{"formula": "dissociative electron attachment to gas-phase InCl₂I yielding InCl₂⁻ + I", "xc": "r2SCAN-D4//ωB97X-D3(BJ)", "remark": "not checked against measurements", "thermochemical threshold at 0 K [eV]": -0.64}
{"formula": "low-density non-crystalline InGaZnO₄ (mass density 4.75 g/cm³)", "case": "O atom (bonded to 2 In, 1 Ga and 1 Zn; 3.23 Å from the defect) at an O vacancy (charge 0; the missing O was bonded to 2 Ga and 1 Zn; nearest metals Ga at 2.1 Å, Ga at 2.4 Å, Zn at 2.6 Å, In at 3.6 Å and In at 3.6 Å)", "xc": "LAK on r2SCAN geometries", "remark": "such values missed their lab check; a learned potential made the glass", "C_Q(¹⁷O) [MHz]": -2.36}
{"formula": "iridium", "sg": "Fm-3m, cubic", "case": "vacancy-trapped bromine, Br adjacent to 12 Ir, relative to the vacancy-free host and Br₂ gas", "xc": "r2SCAN meta-GGA", "remark": "not checked against measurements", "solution energy E_sol excluding zero-point energy [eV]": 4.85, "dissolution energy including zero-point vibrational energy [eV]": 4.85}
{"formula": "amorphous indium gallium zinc oxide with an atomic ratio of In:Ga:Zn = 4:1:1", "case": "O atom (bonded to 3 In; 3.18 Å from the defect) at an O vacancy (charge +2; the missing O was bonded to 4 In; nearest metals In at 2.2 Å, In at 2.2 Å, In at 2.7 Å, In at 3.4 Å and In at 3.7 Å)", "xc": "r2SCAN meta-GGA", "remark": "such values missed their lab check; a learned potential made the glass; includes a lasting rearrangement of the glass", "C_Q(¹⁷O) [MHz]": 4.84, "asymmetry parameter of the nuclear quadrupole interaction": 0.37}
{"formula": "methylated amorphous SiO₂ with 2.8 × 10¹⁴ Si-CH₃/cm² and 1.4 × 10¹⁴ OH/cm² (SiOCH model)", "case": "aniline adsorbed, A = 1.45 nm² per cell", "xc": "optB88-vdW//r2SCAN+rVV10", "remark": "not checked against measurements; one patch of a glass that a learned potential made; the slab may have a lower form", "adsorption energy for molecular (undissociated) adsorption, negative if favourable [eV]": -1.13}
{"formula": "otherwise H-saturated Si(110)", "case": "reaction Ge2H6(g) → GeH3* + GeH3* (dissociative adsorption; GeH3 goes to the Si atom and GeH3 to the Ge atom) at two bonded surface atoms (bare Si and bare Ge), A = 1.25 nm² per surface cell", "xc": "HSE06-D3(BJ)//r2SCAN+rVV10", "remark": "r2SCAN+rVV10 missed its lab check on barriers", "ΔE‡ (from the adsorbed state) [eV]": 0.55, "TS energy vs. separated reactants [eV]": -0.12, "overall energy barrier (largest rise from any state to a later one) [eV]": 0.55}
{"formula": "the Σ13 (510)[001] symmetric tilt grain boundary in CsCl-type NiAl", "xc": "DFT (PBEsol)", "remark": "not checked against measurements", "separation energy [J m-2]": 3.83}
{"formula": "cobalt metal", "sg": "Fm-3m, cubic", "case": "substrate-free layer, 0.49 nm thick, parallel to the (110) plane, conduction along [001] at 300 K, 4 atomic planes thick", "xc": "r2SCAN on rescaled PBEsol geometries", "remark": "not checked against measurements", "width-normalised Sharvin conductance G_Sh/W [G₀/nm]": 8.70, "ballistic conductance per unit cross-sectional area [×10¹⁵ S/m²]": 1.36, "ballistic conductance per unit area relative to bulk": 1.08, "bulk-normalized conductivity (CRTA, same τ as bulk)": 0.877, "G↑/(G↑ + G↓) in the ballistic limit (↑ = majority spin) [%]": 40}
{"formula": "the gas-phase dissociation FeI3⁺ (rearranged) → FeI2 + I⁺", "xc": "ωB97M-V//ωB97X-D3(BJ)", "remark": "not checked against measurements; unsure, as CCSD(T) disagrees; includes a large, rough spin-orbit shift", "energy change on dissociation at 0 K [eV]": 2.46}
{"formula": "dissociative electron attachment to gas-phase CF₃CN yielding F⁻ and CF₂CN", "case": "parent molecule: trifluoroacetonitrile", "xc": "r2SCAN-D4//ωB97X-D3(BJ)", "remark": "not checked against measurements", "thermochemical threshold at 0 K [eV]": 1.49}
{"formula": "the gas-phase reaction TiCl3(hmds) → TiCl3 + hmds", "case": "hmds: bis(trimethylsilyl)amido", "xc": "r2SCAN-D4//PBE0-D3(BJ)", "remark": "not checked against measurements", "bond-breaking enthalpy at 298 K [kJ mol⁻¹]": 366.9}
{"formula": "O interstitial in amorphous Ga₂O₃", "case": "at a site where it rests at charge 0 as a peroxide ion, with O bonded to Ga at 2.14 Å, Ga at 2.16 Å, and O bonded to Ga at 1.84 Å, Fermi level at the conduction band minimum, against ½O2", "xc": "HSE06 (relaxed in HSE06)", "remark": "a learned potential made the glass; not checked against measurements, and a related check on crystals missed; one site in one model", "formation energy in charge state 0 [eV]": 0.53, "formation energy in charge state -1 [eV]": -0.69, "formation energy in charge state -2 [eV]": -2.91}
{"formula": "two H at a single O vacancy site in amorphous In Zn oxide with In and Zn in the atomic ratio 1:1", "case": "site mean, E_F set to the CBM, μ values = ½E(O₂) and ½E(H₂)", "xc": "HISS", "remark": "a learned potential made the glass; not checked against measurements", "formation energy in charge state +2 [eV]": 2.70, "formation energy in charge state 0 [eV]": 4.17}
{"formula": "pristine Si(100) in the p(2×2) asymmetric-dimer structure", "case": "one impact of a neutral 12 eV H atom, incident along the normal, aimed at a point 0.1 Å from the middle of the widest gap between the top atoms, on a line that passes 2.00 Å from Si 1.4 Å below the top and 0.10 Å from Si 2.7 Å below the top, slab at 0 K, at the moment of the greatest force on the projectile", "xc": "r2SCAN+rVV10 on r2SCAN geometries", "remark": "not checked against measurements; one trajectory, not a mean", "E_pot − E_pot(slab at rest, projectile at ∞) [eV]": 11.23}
{"formula": "rutile TiO2", "sg": "P42/mnm", "case": "Ga on Ti's site, charge 0, spin 1/2, about C1 symmetry, nucleus: Ti with 6 O at 1.81 to 2.14 Å, 2.14 Å from the atom with the most spin", "xc": "HSE06 hybrid DFT", "principal value of A(⁴⁷Ti) with the smallest magnitude [MHz]": 2.56, "⁴⁷Ti principal hyperfine coupling constant (intermediate in magnitude) [MHz]": 2.93, "principal titanium-47 hyperfine parameter of greatest magnitude [MHz]": 3.25, "core contribution to A_iso(⁴⁷Ti) [MHz]": -0.79}
{"formula": "V_O defect in the interface region of a-HfO₂ on a-Al₂O₃", "case": "a-Al₂O₃ side, 4.2 Å from interface 2, site with 3 Al nearest neighbors", "xc": "HISS", "remark": "one site in one model; a metastable level in HSE06; the same calculation in HSE06 missed its lab check", "(+1/0) charge transition level above the VBM of amorphous HfO₂ [eV]": 3.70}
{"formula": "the gas-phase reaction PtCl2(CO)2 → PtCl2(CO) + CO", "xc": "a collision-limit estimate on PBE0-D3(BJ) with Lindemann falloff", "remark": "not checked against measurements", "log10 of the upper-bound first-order rate constant (s⁻¹) at 300 °C under 100 Pa of N₂": -0.3}
{"formula": "K adatom on a freestanding 1T-phase ZrS₂ monolayer", "xc": "HSE06 hybrid DFT", "remark": "a carrier spreads over the cell; such sites, shapes and spins missed their lab check", "net magnetic moment from spin at q = 0 [μB]": 1, "K–S bond length to the nearest neighbor (q = 0) [Å]": 3.12, "Δz of K above the outermost atomic plane (q = 0) [Å]": 2.31, "K Bader charge, charge state 0 [e]": 0.90}
{"formula": "dissociative electron attachment to gas-phase SiF₄(NH₃) yielding F⁻ and SiF₃(NH₃)", "xc": "ωB97M-V//ωB97X-D3(BJ)", "remark": "not checked against measurements", "thermochemical threshold at 0 K [eV]": 3.55}
{"formula": "amorphous In-Ga-Zn oxide (In:Ga:Zn = 4:2:3)", "case": "In atom (bonded to 6 O; 3.22 Å from the defect) at an O vacancy holding one H (charge +1; as H on metal; the missing O was bonded to 3 In; nearest metals In at 2.0 Å, In at 2.2 Å, In at 2.2 Å, Ga at 3.0 Å and Zn at 3.1 Å)", "xc": "LAK on r2SCAN geometries", "remark": "such values missed their lab check, which had only other elements; a learned potential made the glass", "¹¹⁵In nuclear quadrupole coupling constant (C_Q) [MHz]": -264}
{"formula": "Pb_W point defect in suspended monolayer 2H-WS₂", "xc": "rev-vdW-DF2", "remark": "such values missed their lab check", "(-/2-) level relative to the valence band maximum [eV]": 1.89, "(-/2-) level's depth below the conduction band minimum [eV]": -0.03, "CTL (-1/-2) w.r.t. vacuum [eV]": -4.04}
{"formula": "Al(CH₃)₃Cl(a) → Al(CH₃)₃(a) + Cl(a) on the Ru(0001) facet", "xc": "harmonic transition-state theory on RPBE//rev-vdW-DF2", "remark": "the barrier may be far too high, as the path may not begin at the reactant's lowest pose; further bonds break past the saddle", "log10 of the reverse reaction rate per site in s⁻¹ at unit coverages and 300 °C": 6.6}
{"formula": "cyclo-CH₂CH₂CH₂CH₂CH adsorbed on the Hf/N-terminated HfN(100) surface", "xc": "rev-vdW-DF2", "remark": "the program warned about an electronic state", "net adsorbate charge (Bader partitioning of the electron density) [e]": -0.65, "work-function difference between the surface with and without the adsorbate, one adsorbate per 1.03 nm² [eV]": 0.10, "ω_max of the adsorbate (harmonic) [cm⁻¹]": 2987}
{"formula": "Zn and Hf co-doped wurtzite Al₀.₆₇Sc₀.₃₃N (2.08% and 2.08% of cation sites, respectively)", "case": "relaxed lattice parameters and positions (zero stress), one Al₃₀Sc₁₆HfZnN₄₈ SQS, no configurational averaging", "xc": "r2SCAN meta-GGA", "remark": "the same calculation in r2SCAN+rVV10 missed its lab check", "kt² [%]": 20.3}
{"formula": "S-for-Ti substitution at the (113) twin interface in TiSi₂ with the C54 structure", "case": "Γ = 1/0.72 atoms/nm², orthorhombic axes labelled so that a < b < c", "xc": "r2SCAN meta-GGA", "remark": "not checked against measurements; the solute relaxes over 1 Å off that site", "impurity segregation energy at the most favourable site with respect to a substitutional lattice site in bulk TiSi₂ (negative = exothermic) [eV]": -2.29}
{"formula": "gaseous [Zn(acac)2]2", "case": "acac: acetylacetonato", "xc": "PBE0-D3(BJ)", "molecular dipole moment [D]": 0.02, "energy of the highest-lying occupied molecular orbital [eV]": -6.44, "calculated ε_LUMO − ε_HOMO [eV]": 5.29, "zero-point vibrational energy [kJ mol⁻¹]": 1188.7, "standard absolute molar entropy, 298 K [J/(mol K)]": 910, "strongest IR band position (harmonic) [cm⁻¹]": 1646}
{"formula": "amorphous Si3N4 with 4.3 NH2 and 4.3 NH per nm²", "case": "reaction N-H* + HfCp(NMe2)3 → N-Hf(C5H5)(NMe2)2* + HNMe2 (HfCp(NMe2)3 = (cyclopentadienyl)tris(dimethylamido)hafnium) at a full inhibitor layer of pivalic acid (bound by tBuCOOH + NH2* → C5H9O2* + NH3; 3.4 per nm²), 1.16 nm² cell, gas at 10 Pa", "xc": "transition-state theory on rev-vdW-DF2//r2SCAN+rVV10", "remark": "not checked against measurements; from a constrained structure, not a true saddle; its edge-sharing tetrahedra may be unusually reactive; one patch of a glass that a learned potential made; the final products' energy is unknown; the slab has a lower form; with estimated vibrations", "log10 of the net rate per site in s⁻¹ at 150 °C, for this reaction in the absence of competing ones": -122.0, "log10 of the net rate per site in s⁻¹ at 250 °C, for this reaction in the absence of competing ones": -99.5, "log10 of the net rate per site in s⁻¹ at 350 °C, for this reaction in the absence of competing ones": -84.2}
{"formula": "amorphous indium gallium zinc oxide with an atomic ratio of In:Ga:Zn = 2:3:1", "case": "Ga atom (bonded to 5 O; 2.69 Å from the defect) at interstitial H (charge -1; as H on metal; nearest metals Zn at 1.6 Å, Ga at 2.6 Å, Ga at 2.7 Å, Ga at 3.1 Å and Ga at 3.1 Å)", "xc": "HSE06 on r2SCAN geometries", "remark": "such values missed their lab check; a learned potential made the glass; usually not the lowest form at this charge", "⁷¹Ga quadrupole coupling constant (C_Q) [MHz]": -18.1}
{"formula": "gaseous SnMe3(SMe)", "case": "name: (methanethiolato)trimethyltin", "xc": "ωB97X-D3(BJ)", "Sn(center)–C(ligand) distance [Å]": 2.131, "Sn–S interatomic distance [Å]": 2.391, "smallest angle between two Sn–C bonds at the same Sn atom [degrees]": 110, "θ_max(C–Sn–C) [degrees]": 112, "minimum C-Sn-S angle [degrees]": 106, "largest angle subtended at Sn by C and S [degrees]": 108}
{"formula": "hexagonal lanthanum sesquioxide", "case": "Y at the La position, μ_i = μ_i(pure element) for every species", "xc": "HSE06 hybrid DFT", "remark": "a hybrid suits this metal reservoir poorly; not checked against measurements", "defect formation energy at mid-gap [eV]": -0.11, "most stable charge state with the Fermi level at midgap [e]": 0.00, "E_form at the VBM (q = 0) [eV]": -0.11}
{"formula": "isolated Na⁰–W⁰ atom pair", "case": "lowest-lying state found, central collision (b = 0), energy in the centre-of-mass frame", "xc": "scalar-relativistic MP2", "remark": "not checked against measurements; lacks spin-orbit coupling, which matters here", "r_min(E = 30 eV) [Å]": 1.282, "r_min(E = 100 eV) [Å]": 0.986}
{"formula": "Ga-doped layered hexagonal Al₀.₆₇Sc₀.₃₃N (16.7% of cation sites, layers held flat)", "case": "lattice-matched in plane to wurtzite (0001), biaxially strained by -1%, one SQS supercell (Al₂₄Sc₁₆Ga₈N₄₈)", "xc": "r2SCAN+rVV10", "remark": "not checked against measurements", "lattice parameter a [Å]": 3.237, "c lattice parameter [Å]": 4.632}